Simulation summary

| crystal | space group | system | theory | calculated E$_g$ [eV] |
|---|---|---|---|---|
| SrPtAuZn | R3m | on the lattice of SrPtCuZn | HISS+SOC | 0.00 |